Simulation summary

a-InGaZnO4, reaction In-O + H2S → In-SH + H-O of one molecule with one In-O bond, at one 2.23 Å bond picked for a low transition state, with the attacked In bonded to 6 O, and the leaving O to 1 Ga, 2 Zn and 1 In at angles of 95°, 123° and 126° to the bond, in the product / r²SCAN+rVV10 (remark: a learned potential made the glass; other bonds change too; the molecule falls apart with no barrier) / leaving-group distance d(In–O_lg) at the attacked In: 3.78 Å / distance from the molecule-derived S to the attacked In site: 2.52 Å / d(S_molecule–H_transferred): 2.84 Å / distance between the leaving O and the transferred H: 0.98 Å